DFT results

DD-PBE0 on HSE06 geometries gives S on the O site in bixbyite indium(III) oxide (charge +1, spin 1/2, about C1 symmetry, nucleus: In with 6 O at 2.11 to 2.33 Å, 4.58 Å from the atom with the most spin) (remark: this charge is never the stable one; the isotropic part lacks core polarization) a ¹¹⁵In isotropic hyperfine constant of -97.6 MHz and an axial component of the ¹¹⁵In hyperfine tensor, (A∥ − a_iso)/2 of 5.81 MHz.